{"formula": "Si₃Sn₅", "sg": "P3m1", "case": "biaxially strained by +1.5% in the (0001) plane", "xc": "PBE+SOC", "DOS within ~0.2 eV of E_F [states/eV per atom]": 0.141}
{"formula": "PbVO3", "sg": "P4mm", "case": "+1.6% biaxial strain in the (110) plane", "xc": "PBEsol", "DOS within ~0.2 eV of E_F [states/eV per atom]": 0.337, "spin polarization near the Fermi level [%]": 99.98, "maximum local spin moment [μ_B]": 0.965, "strain energy [meV per atom]": 2.430, "half-trace of the in-plane stress tensor (compression negative) [GPa]": 2.365}
{"formula": "AsIn₂N", "sg": "R3m", "case": "biaxially strained by -0.5% in the (112̄0) plane", "xc": "PBE", "DOS within ~0.2 eV of E_F [states/eV per atom]": 0.199, "strain energy [meV per atom]": 0.470, "half-trace of the in-plane stress tensor (compression negative) [GPa]": -0.627}
{"formula": "hcp Ag", "sg": "P6₃/mmc", "case": "starting from hexagonal close packing", "xc": "PBE+D3(BJ)", "DOS within ~0.2 eV of E_F [states/eV per atom]": 0.284, "mean magnitude of the group velocity on the Fermi surface [10⁵ m/s]": 12.97}
{"formula": "MnHg", "sg": "Pm-3m", "case": "on the lattice of MnPd", "xc": "PBE", "DOS within ~0.2 eV of E_F [states/eV per atom]": 0.861, "mean magnitude of the group velocity on the Fermi surface [10⁵ m/s]": 3.508, "spin polarization near the Fermi level [%]": -53.53, "maximum local spin moment [μ_B]": 3.205}
{"formula": "RbGaCuN2", "sg": "P-4m2", "xc": "r2SCAN", "DOS within ~0.2 eV of E_F [states/eV per atom]": 0.767}
{"formula": "Ca₃Pb", "sg": "Pm3̄m", "xc": "PBEsol", "remark": "doubtful", "DOS within ~0.2 eV of E_F [states/eV per atom]": 0.284}
{"formula": "NbSi₂Zr", "sg": "Pmmm", "xc": "LDA", "DOS within ~0.2 eV of E_F [states/eV per atom]": 0.562, "mean magnitude of the group velocity on the Fermi surface [10⁵ m/s]": 5.154}
{"formula": "IrPtSi₂", "sg": "Pmn2₁", "case": "ε = -2.25% along [010], all other strain components zero", "xc": "PBEsol", "DOS within ~0.2 eV of E_F [states/eV per atom]": 0.126, "strain energy [meV per atom]": 11.08, "uniaxial tensile stress (negative in compression) [GPa]": -11.21}
{"formula": "GePt₄Si₃", "sg": "Pm", "case": "under uniaxial strain of -2.4% in the [100] direction", "xc": "PBE", "DOS within ~0.2 eV of E_F [states/eV per atom]": 0.233, "strain energy [meV per atom]": 5.122, "uniaxial tensile stress (negative in compression) [GPa]": -4.318}
{"formula": "As₂MgRu", "sg": "R3m", "xc": "LDA", "DOS within ~0.2 eV of E_F [states/eV per atom]": 0.888, "mean magnitude of the group velocity on the Fermi surface [10⁵ m/s]": 3.440}
{"formula": "HfOs", "sg": "Pm-3m", "xc": "PW91", "DOS within ~0.2 eV of E_F [states/eV per atom]": 0.141}
{"formula": "DyY", "sg": "P6̄m2", "case": "ε = +2.4% along [0001], all other strain components zero", "xc": "LDA", "DOS within ~0.2 eV of E_F [states/eV per atom]": 5.955, "mean magnitude of the group velocity on the Fermi surface [10⁵ m/s]": 0.756, "spin polarization near the Fermi level [%]": -72.10, "maximum local spin moment [μ_B]": 4.599, "strain energy [meV per atom]": 4.115, "uniaxial tensile stress (negative in compression) [GPa]": 1.877}
{"formula": "BGaNSb", "sg": "P6̄m2", "xc": "PBE+D3(BJ)", "DOS within ~0.2 eV of E_F [states/eV per atom]": 0.095}
{"formula": "Mo₂N₅W₃", "sg": "Amm2", "case": "biaxially strained by -0.8% in the (100) plane", "xc": "PBEsol", "DOS within ~0.2 eV of E_F [states/eV per atom]": 0.504, "half-trace of the in-plane stress tensor (compression negative) [GPa]": -5.842}
{"formula": "RhCo", "sg": "R-3m", "xc": "PBE", "DOS within ~0.2 eV of E_F [states/eV per atom]": 1.405, "mean magnitude of the group velocity on the Fermi surface [10⁵ m/s]": 3.675, "spin polarization near the Fermi level [%]": -28.37, "maximum local spin moment [μ_B]": 1.899}
{"formula": "As₃BiNi₄", "sg": "Pmm2", "case": "under uniaxial strain of -0.5% in the [100] direction", "xc": "PBE", "DOS within ~0.2 eV of E_F [states/eV per atom]": 0.627, "strain energy [meV per atom]": 0.100, "uniaxial tensile stress (negative in compression) [GPa]": -0.427}
{"formula": "MoN", "sg": "P63/mmc", "case": "-0.8% biaxial strain in the (0001) plane", "xc": "PBEsol", "DOS within ~0.2 eV of E_F [states/eV per atom]": 0.366, "strain energy [meV per atom]": 2.958, "half-trace of the in-plane stress tensor (compression negative) [GPa]": -6.217}
{"formula": "rock-salt CNb", "case": "in the unit cell of NbN", "xc": "PBEsol", "DOS within ~0.2 eV of E_F [states/eV per atom]": 0.342, "mean magnitude of the group velocity on the Fermi surface [10⁵ m/s]": 8.493}
{"formula": "ZrTi3Si3Ge", "sg": "Pm", "case": "-0.75% biaxial strain in the (010) plane", "xc": "PW91", "DOS within ~0.2 eV of E_F [states/eV per atom]": 0.287}
{"formula": "D03 Fe₃Ni", "case": "at 9 GPa", "xc": "PBEsol", "remark": "doubtful", "DOS within ~0.2 eV of E_F [states/eV per atom]": 1.271}
{"formula": "CrS₂", "sg": "P3̄m1", "case": "ε = +2.4% along [11̄00], all other strain components zero", "xc": "rev-vdW-DF2", "DOS within ~0.2 eV of E_F [states/eV per atom]": 0.676, "mean magnitude of the group velocity on the Fermi surface [10⁵ m/s]": 2.657, "spin polarization near the Fermi level [%]": 84.73, "maximum local spin moment [μ_B]": 2.332, "strain energy [meV per atom]": 3.756, "uniaxial tensile stress (negative in compression) [GPa]": 2.997}
{"formula": "CdH₄Pb", "sg": "P4/mmm", "case": "at 2 GPa", "xc": "r2SCAN", "DOS within ~0.2 eV of E_F [states/eV per atom]": 0.075}
{"formula": "FeMnPd₆", "sg": "P4/mmm", "case": "in the unit cell of MnFeNi₆", "xc": "PBE", "DOS within ~0.2 eV of E_F [states/eV per atom]": 0.693, "spin polarization near the Fermi level [%]": -5.90, "maximum local spin moment [μ_B]": 3.423}